Simulation summary

We ran transition-state theory on r²SCAN+rVV10 on one adsorbed Cu atom at a B-type step (triangular microfacet) of Cu(111) with an alternating Cu–Mg step edge (remark: this method missed its lab check on barriers; the adatom is metastable, as it's lower once it enters or rearranges the surface; the added element's arrangement is assumed; only a scale, as the barrier is under 3 kT) and found that its rate per path of hopping on the terrace (25 °C) is 1.3e+11 s⁻¹, its rate per path of hopping on the terrace (100 °C) is 2.2e+11 s⁻¹, its rate per path of hopping on the terrace (250 °C) is 4.2e+11 s⁻¹ and its rate per path of hopping on the terrace (400 °C) is 5.9e+11 s⁻¹.
When an O atom (bonded to 3 Ga; 3.18 Å from the defect) at interstitial H (charge +1; as a hydroxyl; nearest metals Ga at 2.5 Å, Ga at 2.5 Å, Ga at 2.7 Å, Ga at 2.7 Å and Ga at 2.8 Å) in a-InGaZnO (In:Ga:Zn = 1:4:1) is calculated with r2SCAN (remark: not checked against measurements; a learned potential made the glass; without the cell's charged background, about 0.2 eV higher per unit of positive charge; with the core hole its sign may differ), the initial-state O 1s binding-energy shift (relative to its element's mean in the defect-free film) is 0.70 eV and the initial-state O 1s binding-energy shift (relative to the same atom without the defect) is 0.17 eV.
When cyclo[CCCH2CH2CCCH2CH]_ad + O_ad → cyclo[CCCH2CHCCCHCH2]_ad + OH_ad on the (211) surface of Ir is calculated with RPBE//rev-vdW-DF2, the activation barrier from the separately adsorbed reactants is 1.82 eV.
When a single W adatom on W(110) with a 3:1 W:Zn mixed surface layer is calculated with r²SCAN+rVV10 (remark: not checked against measurements; the added element's arrangement is assumed), the hopping diffusion barrier in the easiest direction is 1.851 eV.
We ran r2SCAN on the 8 non-hydroxyl O atoms (those within 4 Å of the defect) at interstitial H (charge -1; as a hydroxyl; nearest metals Zn at 2.4 Å, Zn at 2.4 Å, Zn at 2.4 Å, Zn at 2.9 Å and Zn at 3.0 Å) in a-InGaZnO4 (remark: not checked against measurements; a learned potential made the glass; metals trap two of the electrons, and in HSE06 such forms are almost never as stable as charge +1; includes a lasting rearrangement of the glass; without the cell's charged background, about 0.2 eV higher per unit of positive charge) and found that its mean initial-state O 1s binding-energy shift (relative to the same atoms without the defect) is -0.22 eV.
We ran PBE0-D3(BJ)//ωB97X-D3(BJ) on gaseous C2F3Br (name: bromotrifluoroethylene) and found that its vertical ionization energy is 9.71 eV and its adiabatic ionization energy is 9.29 eV.
When a C atom (in C3H10N, which has no bond to the surface; bonded to 3 H and C) of reacted HNEtMe (turned into C3H10N (with H from the slab, with no bond to the surface)) on a-SiO2 (4.1 OH/nm²) (coverage = 0.69/nm2) is calculated with r²SCAN ΔSCF on r²SCAN+rVV10 geometries (remark: its lab check passed, but had no case like this; one small patch, and a learned potential made the glass; the surface is metastable, as it has a lower form; other products may be lower), the core-level C 1s binding energy (from the vacuum level of the adsorbate-free surface, calibrated to one measured line) is 290.90 eV.
When gaseous AlCl2(OMe) (name: dichloro(methoxo)aluminium) is calculated with B2GP-PLYP-D3(BJ)//ωB97X-D3(BJ) (remark: not checked against measurements), the vertical ionization energy is 11.21 eV, the adiabatic ionization energy is 10.39 eV, the adiabatic electron affinity is 0.88 eV and the anion vertical detachment energy is 2.41 eV.
When the reaction Ru(tmm)(CO)3 → C7H5O3Ru* + H* (by C-H scission; Ru(tmm)(CO)3 = tricarbonyl(trimethylenemethane)ruthenium) at a full inhibitor layer of 3-hexyne (bound by hexyne → C6H9* + ½ H2; 3.4 per nm²) on bare Co(0001) (1.47 nm² cell) is calculated with r²SCAN+rVV10, the reacting C-H distance at the transition state is 1.62 Å, the reacting H-Co distance at the transition state is 1.58 Å and the reacting C-Co distance at the transition state is 1.98 Å.
We ran harmonic transition-state theory on RPBE//rev-vdW-DF2 on CH3NCH* → CH3N* + CH* on HfSi(210) (Si-term., b < c < a) and found that its log10 of the forward rate constant in s⁻¹ (200 °C) is 2.5, its log10 of the forward rate constant in s⁻¹ (300 °C) is 4.4, its log10 of the forward rate constant in s⁻¹ (400 °C) is 5.8 and its log10 of the backward rate constant in s⁻¹ (300 °C, per site at unit coverages) is -4.4.
When the gas-phase dissociative electron attachment e⁻ + WO(NMe2) → W(NMe2)⁻ + O is calculated with r²SCAN-D4//ωB97X-D3(BJ) (remark: not checked against measurements), the thermochemical threshold energy at 0 K is 7.28 eV.
We ran PBE0-D3(BJ)/SMD//B3LYP-D4 with no outer waters on [Ni(H2O)6]²⁺ + NCS⁻ = [Ni(NCS)(H2O)5]⁺ + H2O (aqueous) (ligand, in any protonation state: thiocyanate) (remark: the same calculation in ωB97M-V/SMD missed its lab check; the method's mean absolute error on like measurements is 8.8 log units) and found that its log10 of the binding constant at 25 °C is 7.9.